1. GdYbON (space group R3m): DFT-r2SCAN (remark: the magnetic order is undecided) net moment 1.7 μB per atom
2. Ni8Bi8SI (space group P4): DFT-PBE net moment 0.0 μB per atom